compound & space group & system & functional & remark & result \\
\hline
gallium phosphide GaP & - & substitutional W impurity at the Ga site (WGa), charge +1, 2 unpaired electrons, no free-carrier scattering, 1e20 defects/cm³ & HSE06 (partly with r2SCAN force constants) + T-matrix and Boltzmann transport & the same calculation in r2SCAN missed its lab check on dopants that give free carriers; the defect's scattering is probably a little low; leaves out scattering by the defect's spin or reorientation; from a small supercell, whose images affect the defect strongly & drop in κ$_{lat}$ at T = 300 K 67 %; excess thermal resistivity at 300 K 18 m K/kW \\
(0001)-oriented α-quartz SiO$_{2}$ taken from a bare surface of siloxane bridges to a loading of 2.8 adsorbed HCl per nm² & - & 1.44 nm² cell & r2SCAN+rVV10 & a rebuilt layer, which a real surface needn't reach; from a provisional projection & pre-modification mean ICOHP of the back bonds to O that survive, at surface Si that becomes bonded to 1 added Cl -9.12 eV; bond-averaged ICOHP for intact back bonds from surface Si with 1 added Cl to neighboring O, after modification -8.83 eV \\
aluminum nitride AlN & - & C in an interstitial position ($\mathrm{C_{i}}$), charge +1, spin 1/2, about Cs symmetry, nucleus: Al with 4 N at 1.86 to 1.90 Å, 4.46 Å from the atom with the most spin, mean of 2 alike & HSE06 & the isotropic part lacks core polarization & ²⁷Al isotropic hyperfine coupling constant 6.25 MHz; axial part b of the aluminum-27 hyperfine interaction (A∥ = A$_{iso}$ + 2b) 0.53 MHz \\
amorphous oxide with a metal composition of In:Ga:Zn = 1:1:4 & - & Ga atom (bonded to 5 O; 3.82 Å from the defect) at an O vacancy holding one H (charge -1; as H on metal; the missing O was bonded to 1 Ga and 2 Zn; nearest metals Zn at 1.6 Å, Zn at 1.7 Å, Zn at 2.1 Å, Zn at 2.2 Å and Zn at 3.3 Å) & LAK on r2SCAN geometries & such values missed their lab check; a learned potential made the glass; it may ionize in a larger cell; metals trap two of the electrons, and in HSE06 such forms are almost never as stable as charge +1; includes a lasting rearrangement of the glass & NQCC C_Q for Ga-71 11.2 MHz \\
gas-phase electron–SiCl$_{2}$(OH)$_{2}$ collision process yielding the SiCl(OH)$_{2}$⁺ fragment ion, a neutral Cl atom and 2 free electrons & - & - & r2SCAN-D4//ωB97X-D3(BJ) & not checked against measurements & 0 K thermochemical limit for the reaction 12.08 eV \\
gas-phase dissociative ionization e⁻ + Mo(NtBu)2H2 → Mo(NtBu)2H⁺ + H + 2 e⁻ & - & - & r2SCAN-D4//ωB97X-D3(BJ) & not checked against measurements & 0 K thermochemical limit for the reaction 9.51 eV \\
gallium nitride GaN & - & substitutional Mg impurity at the Ga site (MgGa), charge -1 & r2SCAN + T-matrix & not checked against measurements; the defect's scattering is probably a little low; a weak resonance can come from the cell's size & phonon frequency at the scattering resonance 7.6 THz \\
indium gallium oxide (amorphous, 1 In per 5 Ga) & - & Ga atom (neighbours O at 1.82, 1.84, 2.05 and 2.07 Å; H at 1.68 Å; nearest metal Ga at 2.97 Å; 1.68 Å from the defect) at an O vacancy holding one H (charge -1; as H on metal; the missing O was bonded to 3 Ga; nearest metals Ga at 1.8 Å, Ga at 1.9 Å, Ga at 2.2 Å, Ga at 3.3 Å and Ga at 3.9 Å) & HSE06 ΔSCF on r2SCAN geometries & not checked against measurements; a learned potential made the glass; metals trap two of the electrons, and in HSE06 such forms are almost never as stable as charge +1; without the cell's charged background, about 0.2 eV higher per unit of positive charge & ΔE$_{B}$(Ga 2p) with respect to the pristine-film Ga average 0.04 eV \\
Ta cluster of 3 atoms on the Si(111) surface, each top Si site bearing a single CH$_{3}$ & - & lowest form found, unreacted with the surface & rev-vdW-DF2 & the same calculation in r2SCAN+rVV10 missed its lab check; may include a change of the surface itself; rests on an intact structure that is metastable against reacting with the surface & island binding energy per atom with respect to well-separated adatoms (> 0 if bound) 3.68 eV; adatom detachment energy (one atom, final state an isolated adatom) 6.00 eV; energy per atom relative to the bulk metal 4.38 eV; average energy per atom needed to remove all atoms of the cluster from the surface to vacuum as free atoms 3.87 eV \\
gas-phase dissociative electron attachment e⁻ + AlH(SiMe3) → Al(SiMe3)⁻ + H & - & - & PBE0-D3(BJ)//ωB97X-D3(BJ) & not checked against measurements & 0 K thermochemical limit for the reaction 1.68 eV \\
the gas-phase dissociative electron attachment e⁻ + SiFBr2 → SiBr2 + F⁻ & - & - & PBE0-D3(BJ)//ωB97X-D3(BJ) & not checked against measurements & 0 K thermochemical limit for the reaction 1.41 eV \\
cubic diamond (C) & - & substitutional Ag (AgC) & HSE06 & - & r$_{min}$(Ag–C), charge state q = +2 1.89 Å; off-center displacement of Ag (charge state +2) 0.07 Å; r$_{min}$(Ag–C), charge state q = +1 1.88 Å; off-center displacement of Ag (charge state +1) 0.06 Å; r$_{min}$(Ag–C), charge state q = 0 1.89 Å; off-center displacement of Ag (charge state 0) 0.00 Å \\
Mo substituting for Ti in amorphous Ti$_{42}$Si$_{8}$N$_{50}$ & - & mean over sites & PBEsol on r2SCAN geometries & not checked against measurements; a learned potential made the glass; other atoms move most in some hops; sites were chosen for an easy hop of the host's atom & Q − Q$_{self}$ for the vacancy hop, with Ti as the self-diffusing atom (barrier difference less binding) 0.45 eV \\
Al(C2H5)Cp adsorbed on Al-terminated γ-TiAl(110) & - & - & r2SCAN+rVV10//rev-vdW-DF2 & the same calculation in rev-vdW-DF2 missed its lab check; some starts fell apart, so it may be short-lived; the slab's lower magnetic state isn't used & E$_{f}$ [reference phases: Al(s), CH$_{4}$(g), H$_{2}$(g)] 6.75 eV \\
Ru(EtCp)2 adsorbed on bare θ-TaN(0001), ending in Ta & - & coverage 1.12 per nm², intact & r2SCAN+rVV10 & the program warned about an electronic state; partly dissociated, with a bond stretched by over 18%; the surface is metastable, as it has a lower form; at best metastable, as a reacted form is lower in r2SCAN+rVV10 & surface deformation energy 0.40 eV; molecular deformation energy on adsorption 8.13 eV; interaction energy between the deformed adsorbate and the deformed surface -12.83 eV; E$_{ads}$,nl (nonlocal dispersion part of the adsorption energy) -1.49 eV \\
tungsten silicide W$_{5}$Si$_{3}$ & I4/mcm & r2SCAN structure & PBEsol + Boltzmann transport with a constant mean free path & the same calculation in r2SCAN missed its lab check & apparent carrier density 1/(e·abs(⟨R$_{H}$⟩)) at 295 K 1.89 ×10²² cm⁻³; Hall mobility at 295 K divided by the mean free path in nm 2.16 cm²/Vs \\
gas-phase dissociation Ti(vinyl)(OMe)3 → Ti(OMe)3 + C2H3 & - & - & r2SCAN-D4//ωB97X-D3(BJ) & not checked against measurements & bond cleavage energy at 0 K 2.77 eV \\
adsorbate-free Au(111) surface & - & ordered monolayer of the thiol C12H26S (R-SH → RS* + ½ H2, R = dodecyl), 5.49 molecules per nm², 2 per cell & rev-vdW-DF2 & not checked against measurements; without the herringbone reconstruction & work function Φ of the uncoated substrate 5.47 eV \\
freestanding HfO$_{2}$ membrane with (101) faces and 8 cation layers, derived from the polar oIII polymorph (Pca2_1) & - & polar axis c, 1×2 cell, with 1 × (OH⁻ added on the positive face and H⁺ added on the negative face) per 73 Å² cell & one-shot HSE06 on r2SCAN+rVV10 orbitals and geometries & not checked against measurements; sensitive to the arrangement of H; the k-mesh can miss a band edge & electron affinity (EA) based on the bulk conduction band edge, on the face with positive polarisation charge 0.78 eV; E$_{vac}$ − E$_{CBM}$(bulk) at the negative polar face 1.71 eV \\
borophosphosilicate glass (BPSG) with 3 B and 2 P atoms per 14 Si atoms (Si$_{28}$B$_{6}$P$_{4}$O$_{75}$ cell) & - & one N2 molecule & r2SCAN+rVV10 & not checked against measurements; the glass is a bond-switching model & ΔE$_{sol}$ (free gas → lowest-energy site, negative if exothermic, median over 5 cells) -0.27 eV; median of the minimum-energy-site solution energies of 5 cells (ZPVE included, free gas as reference, negative means bound) -0.24 eV \\
gas-phase dissociative ionization e⁻ + MoOCl(OEt) → MoOCl + OEt⁺ (rearranged) + 2 e⁻ & - & - & CCSD(T)//ωB97X-D3(BJ) & not checked against measurements; some of this molecule's thresholds have a large triples correction & 0 K thermochemical limit for the reaction 10.49 eV \\
S in place of one Si atom 2.7 Å below the Si-terminated IrSi(011) surface & - & axes b < a < c & BEEF-vdW on rescaled rev-vdW-DF2 geometries & the same calculation in rev-vdW-DF2 missed its lab check on pure metals; reference state: a whole plane shifted sideways, so it may depend on the slab's size & energy of the impurity at this site relative to the same kind of site 4.5 Å deep (negative means more stable here) 0.46 eV \\
ionizing electron collision that splits a free SrCl molecule to give Cl + Sr⁺ + 2e & - & - & CCSD(T)//ωB97X-D3(BJ) & not checked against measurements & 0 K thermochemical limit for the reaction 9.84 eV \\
HF attack on a B(OH)$_{2}$-NHSiH$_{3}$ cluster representing SiBN with B–N bond rupture in aqueous medium & - & 3 further explicit waters, etchant at 1 mol/L, associative path & ωB97M-V/SMD//B3LYP-D4 & this method missed its lab check & gas-phase electronic contribution to the activation free energy at 25 °C 43.9 kJ mol⁻¹; continuum solvation contribution to the Gibbs energy of activation at 25 °C -22.1 kJ mol⁻¹; zero-point component ΔE$_{ZPE}$ of the Gibbs activation energy at 25 °C 1.9 kJ mol⁻¹; thermal enthalpy part of the Gibbs energy barrier at 25 °C 0.9 kJ mol⁻¹; entropic contribution (−TΔS‡) to the Gibbs free energy of activation at 25 °C 47.5 kJ mol⁻¹ \\
CH3 adsorbed on Si-terminated NbSi2(10-12) & - & - & detailed balance with unit sticking on rev-vdW-DF2 & this method missed its lab check on binding energies & log10(k$_{d}$/s⁻¹) for desorption at 200 °C -9.3; log10(k$_{d}$/s⁻¹) for desorption at 300 °C -4.8; log10(k$_{d}$/s⁻¹) for desorption at 400 °C -1.7 \\
gas-phase reaction Hf(MeCp)2(CH3)2 + cyclo[OSiH2OSiH2OSiH2] → Hf(OSiH2OSiH2OSiH2CH3)(MeCp)2(CH3) & - & second reactant: a molecular model of a siloxane ring of three Si; surface modeled: silica & transition-state theory with Eckart tunneling on PW6B95-D3(BJ)//ωB97X-D3(BJ) & not checked against measurements & log₁₀ of the rate coefficient in cm³ molecule⁻¹ s⁻¹ at 100 °C in the high-pressure limit -24.8; log₁₀ of the rate coefficient in cm³ molecule⁻¹ s⁻¹ at 200 °C in the high-pressure limit -23.2; log₁₀ of the rate coefficient in cm³ molecule⁻¹ s⁻¹ at 300 °C in the high-pressure limit -22.2; log₁₀ of the rate coefficient in cm³ molecule⁻¹ s⁻¹ at 400 °C in the high-pressure limit -21.4 \\
Ge–Ge scission by HF in aqueous media (germanium modeled as the GeH$_{2}$(GeH$_{3}$)–GeH$_{3}$ cluster) & - & 3 further explicit waters, etchant at 1 mol/L, direct path with no adduct & LC-ωPBE-D3(BJ)/SMD//B3LYP-D4 & this method missed its lab check; the change with temperature is unreliable; ωB97M-V's barriers for Ge and SiGe are far above those from measured etch rates & base-10 logarithm of the per-bond Eyring rate in s⁻¹ at 80 °C and an etchant concentration of 1 mol L⁻¹ -13.6 \\
first transition state in the aqueous cleavage of the Si-O bond of Si(CH2NH2)(OH)2-OSiH3 (a cluster model of a low-k film or a silane's monolayer) by water & - & 3 further explicit waters, in pure water, associative path; at this point: Si-O forms and H transfer & ωB97M-V/SMD//B3LYP-D4 & - & Wiberg bond order (WBO) of the silicon–oxygen bond to the leaving group 0.66; IAO atomic charge at the Si centre 1.80 e; IAO-derived partial atomic charge on the O being displaced -1.03 e; Wiberg bond index of the forming Si–O bond 0.21 \\
Ni adatom on a freestanding GaSe monolayer & - & - & r2SCAN+rVV10+SOC & the same atoms are lower as another defect; such values missed their lab check & (-/2-) double acceptor level above the valence band 2.82 eV; (-/2-) double acceptor level below the conduction band -0.25 eV; position of the -1/-2 defect transition level relative to E$_{vac}$ -3.24 eV \\
Co(0001) (clean surface) & - & reaction [C5H7O2]* + Ru(tmm)(CO)3 → [C5H7O2]Ru(tmm)(CO)2* + CO (Ru(tmm)(CO)3 = tricarbonyl(trimethylenemethane)ruthenium) at a full inhibitor layer of acetylacetone (enol) (bound by Hacac → C5H7O2* + ½ H2; 2.7 per nm²), less one molecule per cell,, 1.47 nm² cell, gas at 10 Pa & transition-state theory on optB88-vdW//r2SCAN+rVV10 & not checked against measurements; other bonds change too; with estimated vibrations & log10(net TOF / s⁻¹) at 150 °C, without competing reactions -11.2; log10(net TOF / s⁻¹) at 250 °C, without competing reactions -6.2; log10(net TOF / s⁻¹) at 350 °C, without competing reactions -2.9 \\
gas-phase reaction WF3 → WF2 + F & - & - & a collision-limit estimate on ωB97M(2)//PBE0-D3(BJ) & not checked against measurements; spin-orbit coupling is treated only roughly; a ground state's spin is unsure & log10 of an upper bound on the high-pressure rate constant in s⁻¹ at 200 °C -41.4; log10 of an upper bound on the high-pressure rate constant in s⁻¹ at 300 °C -31.5; log10 of an upper bound on the high-pressure rate constant in s⁻¹ at 400 °C -24.6 \\
SiOH adsorbed on CsCl-type RuSi(110) with Ru/Si termination & - & - & rev-vdW-DF2 & - & shortest interfacial Si–Ru bond, adsorbate Si to surface Ru 2.29 Å; minimum Si-Si bond length between adsorbate and surface 2.79 Å; intra-adsorbate O–H bond length 0.97 Å; intra-adsorbate O–Si bond length 1.64 Å \\